DFT results

| Compound | Symmetry | Method | Density of states within about 0.4 eV of the Fermi level [states/eV per atom] | Spin polarisation near the Fermi level [%] | Largest spin moment on one atom [μB] |
|---|---|---|---|---|---|
| Mn2Au3Al | P4mm, no. 99 | DFT (r2SCAN) | 0.295 | -5.72 | 4.282 |